Computed values

Calculations on the (001) surface of TiSi2O6 (C2) with r²SCAN yield an ionization potential of 8.50 eV.
Calculations on the (0001) surface plane of hexagonal Ca4Cu3Zn2P5 (P6_3/mmc, no. 194) with r²SCAN yield an ionization potential of 3.61 eV.
Calculations on the (0001) surface plane of β-hafnium nitride bromide with r2SCAN+D4 yield an ionization potential of 6.48 eV.
Calculations on the (100) surface plane of cubic Ca2TiO4 (Fd-3m, no. 227) with r²SCAN yield an ionization potential of 5.81 eV.